DFT results

CoGa4Al (I4/mcm) by r2SCAN → total magnetic moment per atom 0.00 Bohr magnetons per atom